DFT results

At the PBE level, As substituting for N (site 1 of 6) in In5AlN6 [P3m1] (1 in 18) shows a calculated energy gap between occupied and unoccupied states of 0.000 eV.

At the MS2 level, a V<sub>P</sub><sup>×</sup> center (site 4 of 6) in Al<sub>12</sub>P<sub>9</sub>Sb<sub>2</sub>As [Cm] (24-atom simulation cell) (remark: doubtful: the moment doesn't fit the electron count, so bands are partly filled on this k-mesh) shows a calculated energy gap between occupied and unoccupied states of 0.000 eV.

According to LDA, a W<sub>Mo</sub> center in potassium molybdenum sulfide KMo<sub>3</sub>S<sub>3</sub> [P6<sub>3</sub>/m] (16.7% W substitution) has a calculated energy gap between occupied and unoccupied states of 0.060 eV.

According to rev-vdW-DF2, Sb substituting for Te (site 4 of 6) in WMo3Se2Te6 [P3m1] (1 in 18) has a calculated energy gap between occupied and unoccupied states of 0.000 eV.

According to PBEsol, a V<sub>In</sub><sup>×</sup> center in In<sub>4</sub>Sb<sub>3</sub>As [P-43m] (32-atom simulation cell) (remark: doubtful: the moment doesn't fit the electron count, so bands are partly filled on this k-mesh) has a calculated energy gap between occupied and unoccupied states of 0.000 eV.

According to PBEsol, a neutral Ga-on-As antisite (site 2 of 2) in Ga3AlP2As2 [P3m1] (32-atom cell) has a calculated energy gap between occupied and unoccupied states of 0.000 eV.

At the rev-vdW-DF2 level, a Sb<sub>W</sub> center (next to 4 S, 2 Te and 2 W) in W<sub>4</sub>S<sub>3</sub>Se<sub>2</sub>Te<sub>3</sub> [Pm] (12.5% Sb substitution) shows a calculated energy gap between occupied and unoccupied states of 0.000 eV.

According to r2SCAN, a V<sub>Si</sub><sup>×</sup> center (site 1 of 4) in SiGe [P3m1] (32-atom simulation cell) has a calculated energy gap between occupied and unoccupied states of 0.000 eV.

At the PBEsol level, the indium aluminum antimonide In<sub>5</sub>AlSb<sub>6</sub> [Pmm2] shows a calculated energy gap between occupied and unoccupied states of 0.018 eV.

According to PBEsol, a V<sub>Sb</sub><sup>×</sup> center (next to 1 Ga and 3 In) in indium gallium aluminum antimonide InGa<sub>2</sub>Al<sub>2</sub>Sb<sub>5</sub> [Cm] (30-atom simulation cell) has a calculated energy gap between occupied and unoccupied states of 0.000 eV.

According to PBE, a Sn<sub>Ga</sub> center in indium gallium nitride InGaN<sub>2</sub> [R3m] (substitution level 1/7) has a calculated energy gap between occupied and unoccupied states of 0.000 eV.

According to GFN1-xTB (tight binding), an As<sub>Si</sub> center in Ge<sub>7</sub>Si [P3m1] (substitution level 1/4) has a calculated energy gap between occupied and unoccupied states of 0.000 eV.

At the HSEsol level, the cadmium mercury zinc telluride Cd<sub>2</sub>Hg<sub>3</sub>ZnTe<sub>6</sub> [P3m1] shows a calculated energy gap between occupied and unoccupied states of 0.329 eV.

According to PBEsol, Ge4SSeTe2 [Pm] has a calculated energy gap between occupied and unoccupied states of 0.143 eV.

According to HSE06, a V<sub>Al</sub><sup>×</sup> center (3-fold site) in scandium aluminum carbide ScAl<sub>3</sub>C<sub>3</sub> [P6<sub>3</sub>/mmc] (42-atom simulation cell) (remark: doubtful: the moment doesn't fit the electron count, so bands are partly filled on this k-mesh) has a calculated energy gap between occupied and unoccupied states of 0.000 eV, a M<sub>tot</sub> per cell of 2.772 μ_B and a highest spin moment of any atom of 0.334 μ_B.

At the r2SCAN0 level, a Ga<sub>i</sub><sup>×</sup> center in indium gallium aluminum arsenide InGa<sub>3</sub>AlAs<sub>5</sub> [Cm] (30-atom simulation cell) shows a calculated energy gap between occupied and unoccupied states of 0.000 eV.